rutile tin(IV) oxide in P4_2/mnm, No. 136, Rh_{Sn} center; G0W0@r²SCAN + r²SCAN relaxation energies (remark: less sure for a partly filled d or f shell; the host's gap may be too narrow; not converged with the cell's size; not checked against measurements); (0/1-) CTL above the VBM: 2.60 eV
cyclo[C(CH3)CH2CH2CHCH]* on Ir(211); rev-vdW-DF2; net Bader charge of the adsorbate: -0.03 e; change in work function due to adsorption of one adsorbate per 1.09 nm²: -0.92 eV; maximum harmonic vibrational wavenumber of the adsorbate: 3061 cm⁻¹